DFT results

RPBE//rev-vdW-DF2 run on the reaction CH3CH2CH2* → CH3CHCH2* + H* on Co/Si-terminated CoSi(100) finished: activation barrier from the adsorbed reactant = 0.75 eV